Simulation summary

Co7Dy3Mn2 (R-3m), (01-15) facet | DFT-r2SCAN | work function: 3.4 eV
Cl9Mo2Rb3 (P6_3/mmc) | r²SCAN+U+rVV10 | energy of formation: -1.8 eV/atom
rock salt zirconium monosulfide, NSP calculation | DFT-r2SCAN | energy of formation: -1.6 eV/atom
Al31TaO48 (R3) | DFT-r2SCAN | density: 4.29 g/cm³ | energy above competing phases: 50 meV/atom | cohesive energy: 6.43 eV/atom
BiCoO3 (bismuth cobaltite) (Pnma), face: (0 1 0) | r²SCAN+rVV10 | surface energy of the lowest termination of (010): 0.70 J/m² | work function of the lowest termination of (010): 3.13 eV
SmPt4Al6 (P-6m2), (10-11) surface | DFT-r2SCAN | surface energy: 1.5 J/m2
Nb4Sb2VZn (I4/mcm) | DFT-r2SCAN | volume: 18 Å³/atom
S4SiZn2 (I-4) | DFT-r2SCAN | net moment: 0.0 μB/atom
AcHf2N3 (Immm), (001) surface | DFT-r2SCAN | surface energy: 1.2 J/m2
CaO9Sr2Ti3 (P4/mmm), carriers: electrons | DFT-HSE06 | least vertical distance from the electrons' band to the next, near its edge, in HSE06, up to 5 eV: 0.00 eV
BeGeSb2 (I-42d), (110) facet | RPBE | adsorption energy of whole H2O in RPBE: -0.69 eV
AlCoSc (Amm2), (100) facet | RPBE | adsorption energy of N by RPBE: -1.26 eV
As3In5S3 (Pmm2) | DFT-r2SCAN | energy of formation: -0.5 eV/atom
IO6RbSn (P6_322) | DFT-r2SCAN | bulk modulus: 53 GPa
AgHgS (C2/m) | DFT-HSE06 | calculated least direct gap: 1.90 eV | calculated band gap with spin-orbit coupling: 1.64 eV
NbO8V3 (Amm2), species: O2 | r²SCAN+U | energy given off on taking up O2: 3.49 eV per molecule | mass that the first step takes up as O2: 4.3 %